First-principles data

Within r2SCAN molecular dynamics, one impact of a neutral 8 eV He atom on bare W(100) (incident along the normal, on a line that passes 1.45 Å from W at the top and 1.35 Å from W 1.5 Å below the top, slab at 0 K, depths below the host's highest atom, negative above it) (remark: one trajectory, not a mean) is found to have a projectile depth at 18.9 fs of 0.02 Å, a projectile depth at 24.3 fs of 0.53 Å, a projectile depth at 56.8 fs of 1.57 Å, a projectile depth at 87.4 fs of -0.32 Å, a projectile depth at 102.3 fs of -2.17 Å and a projectile depth at 111.4 fs of -3.40 Å.
Within r2SCAN molecular dynamics, one impact of a neutral 25 eV Ar atom on surface obtained by adding 10.2 Cl atoms per nm² to pristine Si(100) with tilted dimers in p(2×2) order (θ = 0° from the surface normal, impact parameter b = 1.95 Å (Cl, depth 1.1 Å) and 1.75 Å (Si, depth 4.3 Å), T_slab = 0 K, depth = 0 at the topmost host atom, negative above) (remark: one trajectory, not a mean) is found to have a projectile depth at 452.4 fs of -0.75 Å.
Within r2SCAN molecular dynamics, one impact of a neutral 6.8 eV Xe atom on pristine Pt(111) (incident at 30° from the normal, on a line that passes 0.41 Å from Pt at the top and 0.81 Å from Pt 2.3 Å below the top, slab at 0 K, depths below the host's highest atom, negative above it) (remark: one trajectory, not a mean) is found to have a projectile depth at 129.6 fs of -2.03 Å, a projectile depth at 171.6 fs of -2.62 Å, a projectile depth at 207.6 fs of -3.18 Å, a projectile depth at 243.6 fs of -3.74 Å and a projectile depth at 279.6 fs of -4.30 Å.